DFT results

Within SCAN, ordered GaTe0.5S0.5 (P4/mmm, #123) is found to have a volume per atom of 22 Å^3/atom.
Within GFN1-xTB (tight binding), ordered CuI0.75Cl0.25 (P-43m, #215) is found to have a conduction-band effective mass of 0.22 m0.
Within HSE06, silver aluminium oxide (P6_3/mmc, #194) (+2.4% biaxial strain parallel to (11-20)) is found to have a calculated Eg of 2.6 eV. In the lab, unstrained AgAlO2 (β, cristobalite type) shows a band gap of 2.83 eV.
Within PET-MAD-S 1.6+D3(BJ) (machine-learned potential), ordered Mg0.25Cd0.25Hg0.5Te (R3m, #160) is found to have a Hill shear modulus of 10.06 GPa, a VRH-averaged elastic modulus E of 27.84 GPa, a C11 of 58.39 GPa, a C12 of 33.19 GPa, a C13 of 28.57 GPa and a C33 of 62.35 GPa.
Within HSE06, ordered Cd0.2Zn0.8Se0.8Te0.2 (R3m, #160) (-1% biaxial strain parallel to (0001)) is found to have a calculated Eg of 0.6 eV.
Within r²SCAN, Ta4GaGeC2 (P-6m2, #187) is found to have a density of 13.01 g cm⁻³, a mean NN distance of 2.329 Å, a unit-cell edge length a of 3.192 Å, a c-axis length of 12.88 Å and a mean Ta-site bond distance (CN = 3) of 2.191 Å.
Within rVV10, C4Br4S3 (P-1, #2) (pressure: 2 GPa) is found to have a directionally averaged hole effective mass (harmonic mean) of 2.307 m0.
Within r2SCANh, stannite copper cadmium tin sulphide (I-42m, #121) (+0.5% uniaxial deformation along [100]) is found to have a calculated minimum direct band gap of 1.037 eV. When unstrained Cu2CdSnS4 (tetragonal, I-42m) is measured, the band gap is 1.4 eV.